Calculated properties

Task: estimate the r²SCAN+rVV10 on rev-vdW-DF2 geometries result for an ordered monolayer of the alkyne C6H10 (Ge-H* + R-C≡CH → Ge-CH=CHR*, R = butyl) on 2×1 reconstruction of Ge(100) with one H at each end of every dimer (3.13 molecules/nm², 1 per cell) (remark: not checked against measurements).
Answer: reaction energy per molecule (from the uncoated surface and the gas, negative if favourable) -2.27 eV